First-principles data

bare Ir(111) surface, Si atom (bonded to 3 H, and to Ir of the surface) of intact adsorbed SiH3, θ = 0.98 nm⁻²
functional: RPBE ΔSCF on r2SCAN+rVV10 geometries
remark: its lab check passed, but had no case like this; at best metastable, as a reacted form is lower
Si 2p3/2 binding energy (referenced to the Fermi level, calibrated to one measured line): 98.90 eV

Si(100)-(2×1) with the dangling bond of every dimer atom saturated by one F, surface Si atom (bonded to 3 Si, and to Si of the adsorbate; 1.5 Å below the adsorbate-free surface's top heavy atom) beside reacted Si2H6 (split into H4Si (with no bond to the surface) and FH2Si (with F from the slab, on Si)), θ = 0.85 nm⁻²
functional: HSE06 ΔSCF on r2SCAN+rVV10 geometries
remark: its lab check passed, but had no case like this; other products may be lower
BE(Si 2p3/2) relative to E_vac of the surface prior to adsorption (single-line experimental calibration): 105.64 eV
silicon 2p3/2 core-electron binding energy shift (ΔCEBE) from the same level in the substrate: -0.08 eV

CoSi2(111) (bare, Si-Co-Si termination), surface Si atom (bonded to 3 Co and 2 Si, and to Cl and Nb of the adsorbate; level with the adsorbate-free surface's top heavy atom; one of 2 alike) beside reacted NbCl5 (split into Cl3Nb (on Co and Si) and 2 × Cl (on Si)), θ = 0.91 nm⁻²
functional: r2SCAN ΔSCF on r2SCAN+rVV10 geometries
remark: its lab check passed, but had no case like this; other products may be lower
Si 2p3/2 binding energy (referenced to the Fermi level, calibrated to one measured line): 99.62 eV
silicon 2p3/2 core-electron binding energy shift (ΔCEBE) from the same level in the substrate: 0.23 eV
Si 2p3/2 initial-state shift vs. the substrate line: 0.18 eV
ΔBE_final(Si 2p3/2) vs. substrate peak: 0.05 eV

bare C54-phase TiSi2(001), surface Si atom (bonded to 2 Si and 4 Ti, and to C of the adsorbate; 0.1 Å above the adsorbate-free surface's top heavy atom) beside intact adsorbed CF3, θ = 0.64 nm⁻²
functional: PBEsol ΔSCF on r2SCAN+rVV10 geometries
remark: its lab check passed, but had no case like this; the thin slab distorts; the surface is metastable, as it has a lower form
Si 2p3/2 binding energy (referenced to the Fermi level, calibrated to one measured line): 99.62 eV
silicon 2p3/2 core-electron binding energy shift (ΔCEBE) from the same level in the substrate: 0.47 eV

OH-terminated α-cristobalite SiO2(101) bearing 4.9 single Si–OH groups per square nanometer, Si atom (in a molecule with no bond to the surface; bonded to O and 3 C) of intact adsorbed SiMe3(OH), θ = 0.61 nm⁻²
functional: r2SCAN ΔSCF on r2SCAN+rVV10 geometries
remark: its lab check passed, but had no case like this
BE(Si 2p3/2) relative to E_vac of the surface prior to adsorption (single-line experimental calibration): 106.62 eV
silicon 2p3/2 core-electron binding energy shift (ΔCEBE) from the same level in the substrate: -2.02 eV
Si 2p3/2 initial-state shift vs. the substrate line: -1.84 eV
ΔBE_final(Si 2p3/2) vs. substrate peak: -0.18 eV

OH-terminated m-ZrO2(-111) (4.5 bridging OH nm⁻²), Si atom (bonded to 3 Cl and Si) of intact adsorbed Si2Cl6, θ = 0.75 nm⁻²
functional: r2SCAN ΔSCF on r2SCAN+rVV10 geometries
remark: its lab check passed, but had no case like this; partly dissociated, with a bond stretched by over 18%; a bond of the surface opens
BE(Si 2p3/2) relative to E_vac of the surface prior to adsorption (single-line experimental calibration): 106.68 eV

bare β-Si3N4(10-10), surface Si atom (bonded to 3 N, and to Br of the adsorbate; 0.2 Å above the adsorbate-free surface's top heavy atom) beside intact adsorbed HBr, coverage 0.76 per nm²
functional: r2SCAN ΔSCF on r2SCAN+rVV10 geometries
remark: its lab check passed, but had no case like this; at best metastable, as a reacted form is lower
BE(Si 2p3/2) relative to E_vac of the surface prior to adsorption (single-line experimental calibration): 108.26 eV
silicon 2p3/2 core-electron binding energy shift (ΔCEBE) from the same level in the substrate: 0.87 eV
Si 2p3/2 initial-state shift vs. the substrate line: 0.87 eV
ΔBE_final(Si 2p3/2) vs. substrate peak: 0.00 eV

bare Si0.5Ge0.5(100), with buckled dimers (p(2×2)), surface Si atom (bonded to 2 Si and Ge, and to Cl of the adsorbate; 0.7 Å below the adsorbate-free surface's top heavy atom) beside intact adsorbed ZrCl4, coverage 0.82 per nm²
functional: HSE06 ΔSCF on r2SCAN+rVV10 geometries
remark: its lab check passed, but had no case like this; one random arrangement of the alloy
BE(Si 2p3/2) relative to E_vac of the surface prior to adsorption (single-line experimental calibration): 104.96 eV
silicon 2p3/2 core-electron binding energy shift (ΔCEBE) from the same level in the substrate: 0.74 eV